InGaZnO$_{4}$ in the amorphous state, O atom (bonded to 1 In, 2 Ga and 1 Zn; 2.70 Å from the defect) at an O vacancy holding two H (charge 0; as two H on metals; the missing O was bonded to 1 In, 1 Ga and 1 Zn; nearest metals Ga at 1.9 Å, Zn at 2.3 Å, In at 2.5 Å, Ga at 2.8 Å and Ga at 3.1 Å) by r²SCAN (remark: such values missed their lab check; a learned potential made the glass; includes a lasting rearrangement of the glass) => ¹⁷O quadrupole coupling C_Q (eQV_zz/h) 3.11 MHz, electric field gradient asymmetry parameter 0.78